With r2SCAN with HSE06 band edges, we obtain for diamond (100) contacted by Zr₃In (remark: this method failed its lab check) an n-type SBH of 3.94 eV and a p-type SBH of 1.36 eV. Calculations on F-43m AlAs(110) on I-42d CuAlSe2(110), fit 3 with r2SCAN+rVV10 (remark: this method missed its lab check) yield a VBO (AlAs relative to CuAlSe₂) of -0.15 eV and a CBO (AlAs relative to CuAlSe₂) of 0.01 eV. Calculations on a crystalline Nb₃HfC₄ gate electrode on a-Al₂O₃, with 7 interfacial O atoms per nm² with r2SCAN (remark: a learned potential made the glass) yield a vacuum WF of the gate electrode with the dielectric removed of 5.061 eV. With HSE06, we obtain for F-43m AlP(110) on I-42d CuInS2(110), fit 2 (remark: this method missed its lab check) a VBO (AlP relative to CuInS₂) of -0.47 eV and a CBO (AlP relative to CuInS₂) of 0.60 eV.